Calculated properties

LAK on r²SCAN geometries run on InGaZnO4 in the amorphous state, O atom (bonded to 1 In, 2 Ga and 1 Zn; to 2 Ga and 1 Zn without the defect; 3.39 Å from the defect) at interstitial H (charge +1; as a hydroxyl; nearest metals Ga at 2.3 Å, Ga at 2.4 Å, Zn at 2.6 Å, Zn at 2.6 Å and Ga at 2.9 Å) (remark: such values missed their lab check; a learned potential made the glass) finished: oxygen-17 quadrupolar coupling C_Q = 2.68 MHz
LAK on r²SCAN geometries run on amorphous oxide of In and Ga in the atomic ratio 1:1, O atom (bonded to 1 In and 2 Ga; 3.80 Å from the defect) at interstitial H (charge -1; as H on metal; nearest metals In at 1.8 Å, Ga at 2.7 Å, In at 2.8 Å, Ga at 2.9 Å and Ga at 3.1 Å) (remark: such values missed their lab check; a learned potential made the glass; usually not the lowest form at this charge) finished: oxygen-17 quadrupolar coupling C_Q = 6.18 MHz